First-principles data

Compound  Symmetry  System  Method  Remark  Highest optical phonon frequency at Γ [1/cm]
cubic MgNiCuZn  #216  pressure: 5 GPa  GGA-PBEsol  without LO-TO splitting  333